Computed values

Sc4SSeTe4 (Cm) by r2SCAN+D3(BJ) => formation energy -1.60 eV per atom
CrPt2Ga (P4/mmm) by AM05 (remark: doubtful: it includes the strain energy of another functional's geometry) => formation energy -0.35 eV per atom